Simulation summary

Ti6MoCo5 in Cmmm
functional: MACE-MPA-0 (machine-learned potential)
lowest optical phonon at the zone centre (negative if imaginary): 121.7 cm⁻¹

Zr5TaZn4 in P4/mmm, (110) surface, 9.4 Å film
functional: BEEF-vdW
work function: 4.11 eV